DFT results

crystal, space group, case, theory, remark, result
rocksaline WMgN₂, -, +2% biaxial strain in the (0001) plane, MN12-SX, -, calculated electronic band gap 1.22 eV
GaY₃Se₂, Immm, -, OFR2, doubtful: it includes the strain energy of another functional's geometry, enthalpy of formation -1.57 eV/atom
C18H12Br4, P-1, +2.4% biaxial strain in the (001) plane, DFT-LDA, -, calculated electronic band gap 1.58 eV
SiC₂O₄, C2/c, -, HSE06+BSE, -, ground-state direct-exciton binding energy 1.553 eV; E_opt (first bright exciton) 1.290 eV
Ti₂ZrBa₃O₉, Amm2, -, LAK, doubtful, directionally averaged hole effective mass (harmonic mean) 1.438 m₀
InMn2Rh3, P4/mmm, +1.6% uniaxial strain along [001], LAK, -, magnetic moment per atom 1.54 μB/atom
Fe₃Cd₂Ge, R3̄m, -, PET-OMat-S (machine-learned potential), -, V/N 15.2 Å^3/atom
MnHgSeTe, P4̄m2, -, r2SCAN meta-GGA, not the ground state, magnetic moment per atom 1.25 μB/atom